## gaseous TiH(vinyl)3, name: hydridotrivinyltitanium
ωB97M-V//ωB97X-D3(BJ) results
H 1s share of the orbital emptied by vertical ionization: 52 %
Ti 3d share of the orbital emptied by vertical ionization: 24 %
C 2p share of the orbital emptied by vertical ionization: 15 %
Ti 4s share of the orbital emptied by vertical ionization: 6 %
root-mean-square radius of the orbital emptied by vertical ionization: 1.8 Å